First-principles data

RPA@r2SCAN gives yttrium fluoroselenide (YSeF) (C2/m, no. 12) a formation energy of -3.1 eV/atom.
DFT-PBEsol predicts that Nb4Ag (I4/m, no. 87) has a formation energy of 0.2 eV/atom.